## scandium monosilicide (ScSi) (space group #63)
r2SCAN results
heat of formation: -0.83 eV/atom